Computed values

perovskite BaTiO$_{3}$/BaSnO$_{3}$ (001) superlattice, period of 2 + 2 cation planes, relaxed to zero stress / r2SCAN+rVV10 (remark: not checked against measurements) / E − 0.5 E(perovskite BaTiO$_{3}$) − 0.5 E(perovskite BaSnO$_{3}$) 6.3 meV per formula unit